First-principles data

r2SCAN+rVV10 run on chalcopyrite CaGeN2 finished: mass density = 4.50 g/cm³, energy relative to the most stable decomposition products = -141 meV per atom, E_coh per atom = 4.83 eV/atom
DFT (r2SCAN) run on sodium cuprate(III) (NaCuO2) in #62 finished: mass density = 4.38 g/cm³, energy relative to the most stable decomposition products = 16 meV per atom, E_coh per atom = 3.81 eV/atom
DFT (r2SCAN) run on LaNiC2 in Cc finished: mass density = 6.69 g/cm³, energy relative to the most stable decomposition products = 15 meV per atom, E_coh per atom = 6.28 eV/atom, DOS(EF) = 0.41 per eV per atom
DFT (PBEsol) run on hafnium indium carbide MAX phase finished: mass density = 11.67 g/cm³, DOS(EF) = 0.24 per eV per atom [experiment: density 11.57 g/cm³ (theoretical density from lattice parameters)]
DFT (r2SCAN) run on rock-salt cesium hydride in #225 finished: mass density = 3.43 g/cm³, energy relative to the most stable decomposition products = -70 meV per atom, E_coh per atom = 1.77 eV/atom [experiment: density 3.4 g/cm³ (B1), cohesive energy 82.7 kcal/mol, or 1.79 eV per atom (298 K)]
r2SCAN+rVV10 run on BeCl2 in P-4m2 finished: mass density = 2.28 g/cm³, E_coh per atom = 3.85 eV/atom [experiment: BeCl2 (phase not stated): density 1.9 g/cm³ (298 K), cohesive energy 3.66 eV per atom (heats of formation)]
DFT (r2SCAN) run on barium tellurite (BaTeO3) in #160 finished: mass density = 5.90 g/cm³, energy relative to the most stable decomposition products = 111 meV per atom, E_coh per atom = 4.55 eV/atom
DFT (r2SCAN) run on ScMg3 in #225 finished: mass density = 2.18 g/cm³, energy relative to the most stable decomposition products = -8 meV per atom, E_coh per atom = 2.32 eV/atom, DOS(EF) = 0.52 per eV per atom
DFT (r2SCAN) run on PbGeP2Se6 in P21 finished: mass density = 5.05 g/cm³, energy relative to the most stable decomposition products = 41 meV per atom, E_coh per atom = 3.15 eV/atom
r2SCAN+rVV10 run on GaPBr in #164 finished: mass density = 4.03 g/cm³, energy relative to the most stable decomposition products = 27 meV per atom, E_coh per atom = 3.29 eV/atom
DFT (r2SCAN) run on Ti3SnC in #221 finished: mass density = 6.02 g/cm³, E_coh per atom = 5.63 eV/atom, DOS(EF) = 0.88 per eV per atom
r2SCAN+rVV10 run on Zn2SbBF4 in Pna21 finished: mass density = 4.01 g/cm³, E_coh per atom = 4.02 eV/atom
DFT (r2SCAN) run on Ba2CuRhN2 in #15 finished: mass density = 5.76 g/cm³, E_coh per atom = 4.26 eV/atom, DOS(EF) = 0.359 per eV per atom
DFT (r2SCAN) run on Cs2H6TeO6Cl2 in #14 finished: mass density = 3.55 g/cm³, energy relative to the most stable decomposition products = -7 meV per atom, E_coh per atom = 3.52 eV/atom
DFT (r2SCAN) run on vanadium tetraphosphide (VP4) in #15 finished: mass density = 3.51 g/cm³, E_coh per atom = 4.09 eV/atom
r2SCAN+rVV10 run on BaAcTe2 in R-3m finished: mass density = 6.49 g/cm³, energy relative to the most stable decomposition products = 1 meV per atom, E_coh per atom = 4.71 eV/atom, DOS(EF) = 0.44 per eV per atom
r2SCAN+rVV10 run on defect chalcopyrite mercury gallium telluride finished: mass density = 6.34 g/cm³, energy relative to the most stable decomposition products = -24 meV per atom, E_coh per atom = 2.75 eV/atom [experiment: density 6.42 g/cm³ (tetragonal defect chalcopyrite type, directly measured density)]
r2SCAN+rVV10 run on Na4CuAgSb2 in #38 finished: mass density = 4.25 g/cm³, energy relative to the most stable decomposition products = 18 meV per atom, E_coh per atom = 2.56 eV/atom
r2SCAN+rVV10 run on MgBe2Cl6 in C2/c finished: mass density = 2.32 g/cm³, E_coh per atom = 3.75 eV/atom
r2SCAN+rVV10 run on Be(BF4)F in P21 finished: mass density = 2.52 g/cm³, energy relative to the most stable decomposition products = 5 meV per atom, E_coh per atom = 5.32 eV/atom
DFT (r2SCAN) run on PbSb2S4 in #166 finished: mass density = 5.34 g/cm³, energy relative to the most stable decomposition products = 85 meV per atom, E_coh per atom = 3.16 eV/atom [experiment: PbSb2S4 (zinckenite, P63): density 5.21 g/cm³ (natural mineral, specific gravity)]
DFT (r2SCAN) run on alpha-tantalum hemicarbide in #164 finished: mass density = 14.99 g/cm³, energy relative to the most stable decomposition products = -109 meV per atom, E_coh per atom = 8.54 eV/atom, DOS(EF) = 0.21 per eV per atom [experiment: density 15.1 g/cm³ (298 K); Ta2C (hexagonal): cohesive energy 8.58 eV per atom (atomization energy from thermochemical data at 298 K)]
DFT (r2SCAN) run on ZnGa2TiN4 in #121 finished: mass density = 5.49 g/cm³, energy relative to the most stable decomposition products = 41 meV per atom, E_coh per atom = 4.69 eV/atom
r2SCAN+rVV10 run on HfBeB in #47 finished: mass density = 9.79 g/cm³, E_coh per atom = 6.26 eV/atom, DOS(EF) = 0.37 per eV per atom